formula  space group  case  theory  cell volume per atom [Å^3/atom]
ZnInGeAs<sub>3</sub>  Cm, monoclinic  (001) plane strained biaxially by -3%  GGA-PBEsol  23.4